Simulation summary

Formula  Space group  System  Method  Remark  Result
a-InGaZnO (In:Ga:Zn = 1:1:4)  -  O atom (bonded to 3 In and 1 Zn at 2.06 to 2.33 Å), defect-free, quenched sample 2  HSE06 on r2SCAN geometries  such values missed their lab check; a learned potential made the glass  ¹⁷O QCC (C_Q) -2.52 MHz
bare TiN(100)  -  reaction [C4H9S]* + Ru(chd)(CO)3 → [C4H9S]Ru(chd)(CO)2* + CO (Ru(chd)(CO)3 = tricarbonyl(1,3-cyclohexadiene)ruthenium) at a full inhibitor layer of butanethiol (bound by BuSH → C4H9S* + ½ H2; 5.6 per nm²), less one molecule per cell,, 1.78 nm² cell, gas at 10 Pa  transition-state theory on r2SCAN+rVV10  not checked against measurements; a higher saddle may lie on the way; an unconfirmed saddle; the reference layer relaxed to a lower form; with estimated vibrations  log10 of the prefactor of the reaction from the adsorbed state in s⁻¹ at 250 °C 11.3; log k (base 10, k in s⁻¹) for the surface reaction from the adsorbed state at 250 °C -14.5
O-site H (H_O) in a low-density amorphous InGaZnO4 model (4.75 g/cm³)  -  -  DD-PBE0  a learned potential made the glass; not checked against measurements; some of its traps are shallow in r2SCAN, and may ionise in a larger cell  standard deviation of the ε(+1/-1) transition level across defect sites 0.28 eV; SD of the (+1/-1) CTL over sites, with any downhill hop taken in both charge states 0.26 eV
gas-phase dissociative ionization e⁻ + ScH(vinyl)2 → ScH(vinyl)⁺ + C2H3 + 2 e⁻  -  -  r2SCAN-D4//ωB97X-D3(BJ)  not checked against measurements  thermochemical threshold E_th(0 K) 9.41 eV
aqueous [In(C6H12NO4)(H2O)3]²⁺  -  capped octahedral, singlet, ligand bound by 2 alcohol OH, 1 amine N and 1 carboxyl O, protonated at coordinated alcohol O ×2; ligand, in any protonation state: bicinate  B3LYP-D4/C-PCM with 12 explicit outer waters  -  avg. d(In–O_carboxyl) 2.208 Å; mean bond length from In to the ligand's alcohol OH 2.291 Å; average In–N(amino) bond distance 2.406 Å; In–water bond distance (avg.) 2.252 Å; number of H-bonds donated to outer-shell waters 8; number of HOH···solute hydrogen bonds from the outer waters 3
Mn substituting for Ir at the Σ5 (310)[001] symmetric tilt grain boundary in CsCl-type IrAl  -  one solute atom per 0.85 nm²  RPBE  not checked against measurements  Δ(2γ_int) per solute atom in the Rice-Wang model, solute at its most stable site on either fracture surface (negative = embrittling) -0.52 eV
SrAu2In2  Pnma  r2SCAN structure, axes b < a < c  PBEsol  -  specific Sharvin conductance, (001) plane 0.309 ×10¹⁵ S/m²; specific Sharvin conductance, (100) plane 0.334 ×10¹⁵ S/m²; specific Sharvin conductance, (010) plane 0.456 ×10¹⁵ S/m²; specific Sharvin conductance, (110) plane 0.435 ×10¹⁵ S/m²; specific Sharvin conductance, (101) plane 0.333 ×10¹⁵ S/m²; specific Sharvin conductance, (011) plane 0.444 ×10¹⁵ S/m²
unsupported 5-cation-layer (111) slab cleaved from ferroelectric o-ZrO2 (Pca21)  -  polar axis c, with 6 H2O taken up on each face per 46 Å² cell  LDA on r2SCAN+rVV10 geometries  the same calculation in r2SCAN+rVV10 missed its lab check; includes the effect of the field from its faces' net charge  energy of adsorption on the initially bare film, per H2O (negative when energetically favoured) -1.336 eV
2×1 reconstruction of Si(100) with one H at each end of every dimer  -  ordered monolayer of the alkene C12H7F17 (Si-H* + R-CH=CH2 → Si-CH2CH2R*, R = 1H,1H,2H,2H-perfluorodecyl)  r2SCAN+rVV10 on rev-vdW-DF2 geometries  this kind of calculation missed its lab check  packing density with the lower energy per molecule (2.26 vs. 3.38) 3.38 molecules/nm²
gaseous RuF2(CO)  -  name: carbonyldifluororuthenium  ωB97M-V//ωB97X-D3(BJ)  -  Ru-centred 4d character of the orbital holding the additional electron in the structurally relaxed anion 76 %; Ru-centred 5s character of the orbital holding the additional electron in the structurally relaxed anion 18 %; root-mean-square radius of the excess electron's orbital at the optimized anion geometry 1.3 Å
hydroxylated α-cristobalite SiO2(101) with 4.9 single silanols per nm²  -  reaction O-Zr(NMe2)3* + NH3 → O-Zr(NH2)(NMe2)2* + HNMe2 (co-reactant's ligand exchange; following O-H* + Zr(NMe2)4 → O-Zr(NMe2)3* + HNMe2; the grafted Zr is bonded to one O and one OH of the surface), 1.63 nm² cell  r2SCAN+rVV10  -  zero-point energy correction to the activation energy from the adsorbed state -0.12 eV; ZPE correction to the transition state energy, referenced to the separated reactants 0.00 eV; ZPE(adsorbed state before reaction) − ZPE(separated reactants) 0.13 eV
reaction BC* → B* + C* on Si-terminated tetragonal WSi2(112)  -  -  rev-vdW-DF2  this method missed its lab check; the surface itself rearranges  transition-state energy relative to the adsorbed reactant 1.81 eV
amorphous In-Ga-Zn oxide (In:Ga:Zn = 1:1:2)  -  Zn atom (neighbours O at 1.85, 1.86 and 2.02 Å; nearest metal In at 3.05 Å; 2.39 Å from the defect) at an O vacancy (charge +1; the missing O was bonded to 1 In, 1 Ga and 2 Zn; nearest metals In at 1.8 Å, Zn at 2.4 Å, Zn at 2.4 Å, Ga at 2.7 Å and Zn at 3.4 Å)  r2SCAN  a learned potential made the glass; this form is never the stable one in HSE06  site-projected s spin magnetisation (PAW sphere) -0.001 electrons; atomic p spin population (PAW sphere) 0.014 electrons; local d spin magnetization in the PAW sphere 0.022 electrons
elementary step Hf(NH)Cl3* → HfNCl3* + H* at the Hf/N-terminated (100) surface of HfN  -  -  optB88-vdW//rev-vdW-DF2  the same calculation in rev-vdW-DF2 missed its lab check; the program warned about an electronic state  transition-state energy relative to the adsorbed reactant 1.79 eV
clean GaN(10-10) with its in-plane lattice constants changed by +3.0%  -  reaction NH3(g) → NH2* + H* (dissociative adsorption; NH2 goes to the Ga atom and H to the N atom) at two bonded surface atoms (bare Ga and bare N), 1.40 nm² cell  RPBE//r2SCAN+rVV10  not checked against measurements  E_ads before reaction (negative = bound) -0.97 eV; reaction energy relative to the separated reactants -1.36 eV
amorphous Si3N4 with 4.3×10¹⁴ cm⁻² NH2 and 4.3×10¹⁴ cm⁻² NH  -  reaction N-H* + HfCp2Me2 → N-Hf(C5H5)2Me* + CH4 (HfCp2Me2 = bis(cyclopentadienyl)dimethylhafnium) at a full inhibitor layer of acetylacetone (enol) (bound by Hacac + NH2* → C5H7O2* + NH3; 3.4 per nm²), less one molecule per cell,, 1.16 nm² cell, gas at 10 Pa  transition-state theory on optB88-vdW//r2SCAN+rVV10  not checked against measurements; its edge-sharing tetrahedra may be unusually reactive; one patch of a glass that a learned potential made; the slab has a lower form; with estimated vibrations  Arrhenius activation energy E_a with the adsorbed state as initial state, T = 250 °C 2.70 eV; log k (base 10, k in s⁻¹) for the surface reaction from the adsorbed state at 250 °C -15.1; log10 of the rate constant of the reverse reaction in s⁻¹ at 250 °C -2.7; decadic logarithm of the reaction probability per incident molecule at 250 °C -24.0
bond-breaking step CH3CH2OH* → CH2CH2OH* + H* on bromine-precovered molybdenum (110), 5.3 Br nm⁻²  -  1.12 nm² cell  harmonic transition-state theory on optB88-vdW//rev-vdW-DF2  the same calculation in rev-vdW-DF2 missed its lab check on clean surfaces' barriers; the layer rearranges into a higher form than its reference, and a lower one may exist  log10(k_f/s⁻¹) at 200 °C 1.5; log10(k_f/s⁻¹) at 300 °C 3.2; log10(k_f/s⁻¹) at 400 °C 4.4; log10(k_rev/s⁻¹) at 300 °C, per site at unit coverages 4.4
bare NiSi(010) slab (Miller indices referred to the Pnma cell with b shortest)  -  etch step SF6(g) → 2 F (each on 1 Si) + SF4 (on 1 Ni), where the SF4 is held only through its F, with no bond from its S to the surface (SF6 breaking its S-F bond), 1.13 nm² cell  RPBE//r2SCAN+rVV10  not checked against measurements; a structure isn't fully relaxed; the surface is metastable, as it has a lower form  intrinsic barrier from the adsorbed state 0.28 eV; transition-state energy relative to the separated reactants 0.43 eV; activation barrier in the reverse direction 4.95 eV; overall activation barrier (maximum energy increase from any state to a subsequent one) 0.43 eV
clean (10-10)-oriented AlN surface  -  N atom (bonded to 2 H and C, and to Al of the surface; donating an H bond to N) of intact adsorbed aniline, coverage 1.08 per nm²  PBEsol ΔSCF on r2SCAN+rVV10 geometries  not checked against measurements  ΔE_B(N 1s) relative to N bound to 2 H and C in aniline vapor 0.44 eV
amorphous Ga2O3  -  Ga atom (bonded to 5 O; 3.73 Å from the defect) at interstitial H (charge +1; as a hydroxyl; nearest metals Ga at 2.4 Å, Ga at 2.5 Å, Ga at 2.6 Å, Ga at 2.6 Å and Ga at 2.7 Å)  LAK on r2SCAN geometries  such values missed their lab check; a learned potential made the glass  ⁷¹Ga quadrupolar coupling constant C_Q 14.9 MHz
Zn in place of one Si atom 4.5 Å below the Si-terminated hexagonal MoSi2(10-11) surface  -  -  rev-vdW-DF2  this method missed its lab check on pure metals  substitution energy of Zn for Si relative to bulk Zn and bulk Si 0.88 eV
electron-impact fragmentation of TiOCl gas into the cation TiO⁺ and the atomic anion Cl⁻  -  -  r2SCAN-D4//ωB97X-D3(BJ)  not checked against measurements  thermochemical threshold E_th(0 K) 8.01 eV
wurtzite GaN with Sc on 29.2% of the cation sites  -  stress-free, one quasi-random Ga34Sc14N48 cell, uniform polarization reversal through the layered hexagonal structure  PBEsol  -  half of the polarisation reversal 2P_s along the c-axis 119.4 μC cm⁻²
dissociative (e,2e) reaction of gas-phase LaF2 leading to neutral LaF and the F⁺ ion  -  -  r2SCAN-D4//ωB97X-D3(BJ)  not checked against measurements  thermochemical threshold E_th(0 K) 24.14 eV